DFT (LDA) predicts that the neutral Mg vacancy (next to 10 Mg and 2 Sn) in Mg6SnAs [Amm2] (32-atom supercell, referenced to the pure elements) has a formation energy E_f of 0.40 eV.